Al2O3(100) (C2/m)/AlSb(110) (F-43m) by r2SCAN+rVV10 => work of separation 0.219 J/m², shortest distance across 3.35 Å, interface dipole 0.0767 eV
PdAs2(110) (Pa-3)/InSe(0001) (P63/mmc) by r2SCAN+rVV10 (remark: this method failed a lab check: work of separation) => work of separation 0.288 J/m²
AlInN2(010) (Pmc21) [wurtzite (10-10)]/InGaN2(010) (Pmc21) [wurtzite (10-10)] by r2SCAN+rVV10 => work of separation 3.67 J/m², shortest distance across 2.16 Å, interface dipole -0.105 eV
InSe(0001) (P63/mmc)/TbPO4(100) (I41/amd) by r2SCAN+rVV10 => work of separation 0.299 J/m², shortest distance across 3.04 Å, interface dipole -0.0132 eV